Calculated properties

1. PtCoO2 delafossite, averaged over orientations, single crystal with fully diffuse surfaces: RPBE + a Boltzmann size-effect model (remark: not checked against measurements; its bulk resistivity comes from a calculation that missed its lab check) resistivity at 295 K for a film thickness of 5 nm 1560 μΩ-cm, resistivity at 295 K for a film thickness of 10 nm 1040 μΩ-cm, resistivity at 295 K for a film thickness of 20 nm 744 μΩ-cm, resistivity at 295 K for a film thickness of 50 nm 533 μΩ-cm
2. AlNi2Lu2 in #71, (110) top surface, current along [1-11], single crystal with fully diffuse surfaces: r²SCAN + a Boltzmann size-effect model (remark: not checked against measurements; its bulk resistivity comes from a calculation that missed its lab check) resistivity at 295 K for a film thickness of 5 nm 43.4 μΩ-cm, resistivity at 295 K for a film thickness of 10 nm 34.7 μΩ-cm, resistivity at 295 K for a film thickness of 20 nm 30.1 μΩ-cm
3. Nb5B6 in #65, (100) top surface, current along [001], single crystal with fully diffuse surfaces, with the a axis shorter than b: r²SCAN + a Boltzmann size-effect model (remark: not checked against measurements; its bulk resistivity comes from a calculation that missed its lab check) resistivity at 295 K for a film thickness of 5 nm 30.8 μΩ-cm, resistivity at 295 K for a film thickness of 10 nm 22.4 μΩ-cm, resistivity at 295 K for a film thickness of 20 nm 17.9 μΩ-cm
4. Ir3Li in #44, (001) top surface, current along [100], single crystal with fully diffuse surfaces: r²SCAN + a Boltzmann size-effect model (remark: not checked against measurements; its bulk resistivity comes from a calculation that missed its lab check) resistivity at 295 K for a film thickness of 5 nm 11.2 μΩ-cm, resistivity at 295 K for a film thickness of 10 nm 10.2 μΩ-cm, resistivity at 295 K for a film thickness of 20 nm 9.57 μΩ-cm
5. Cu2Lu in #74, averaged over orientations, single crystal with fully diffuse surfaces: RPBE + a Boltzmann size-effect model (remark: not checked against measurements; its bulk resistivity comes from a calculation that missed its lab check) resistivity at 295 K for a film thickness of 5 nm 32.6 μΩ-cm, resistivity at 295 K for a film thickness of 10 nm 25.3 μΩ-cm, resistivity at 295 K for a film thickness of 20 nm 21.6 μΩ-cm, resistivity at 295 K for a film thickness of 50 nm 19.4 μΩ-cm
6. monoclinic CoGe, (100) top surface, current in that plane and perpendicular to [010], single crystal with fully diffuse surfaces: r²SCAN + a Boltzmann size-effect model (remark: not checked against measurements; its bulk resistivity comes from a calculation that missed its lab check) resistivity at 295 K for a film thickness of 5 nm 49.2 μΩ-cm, resistivity at 295 K for a film thickness of 10 nm 42.9 μΩ-cm, resistivity at 295 K for a film thickness of 20 nm 39.6 μΩ-cm